DFT results

Ag1 Pd1 Sn1 Zr1 (space group F-43m) by optB88-vdW → density of states within about 0.4 eV of the Fermi level 0.409 states/eV per atom
Ir1 Sn1 Zr1 (space group P-62c) by DFT (PBEsol) → density of states within about 0.4 eV of the Fermi level 0.375 states/eV per atom
La4 Mg3 Y1 (space group P4/mmm), Ba_La (13-fold site), 1 in 16 by r2SCAN meta-GGA → density of states within about 0.4 eV of the Fermi level 1.152 states/eV per atom
Cu1 Pb1 Se3 Yb1 (space group Cmcm), neutral Pb_Yb, 36-atom cell by r2SCAN meta-GGA → density of states within about 0.4 eV of the Fermi level 1.737 states/eV per atom
RuIn2 (space group P4/mmm), neutral In-on-Ru antisite, 24-atom cell by r2SCAN meta-GGA → density of states within about 0.4 eV of the Fermi level 0.402 states/eV per atom
Cu1 Ni8 Sb1 Sn2 (space group Cm), neutral Sb_Cu, 48-atom cell by DFT (PBEsol) → density of states within about 0.4 eV of the Fermi level 0.729 states/eV per atom
Al3 Pt12 W1 (space group P4/mmm) by r2SCAN meta-GGA → density of states within about 0.4 eV of the Fermi level 0.489 states/eV per atom
Ti2Co2Cu2GaAl (space group P-4m2), neutral Ti vacancy (site 2 of 2), 32-atom cell by HSE06 hybrid DFT → density of states within about 0.4 eV of the Fermi level 0.541 states/eV per atom